DFT results

According to r²SCAN, decohesion at a (111) layer of interstitial hydrogen atoms in cubic Rh (Fm-3m, #225) (Γ_H = 4.0 nm⁻² (1 per 4 primitive 2D cells), cell charge q = 0, cut between atomic planes spaced by 2.19 Å, post-cleavage state with H on the geometry-optimized surface) has a work function (of the face with H) of 5.20 eV.

According to RPBE//rev-vdW-DF2, the (311) surface plane of cubic PtAl2 intermetallic (Fm-3m, #225) (outer planes as cut: Pt/Al/Al/Pt at depths of 0.0/0.4/1.3/1.8 Å) (remark: not checked against measurements) has a work function of 4.13 eV.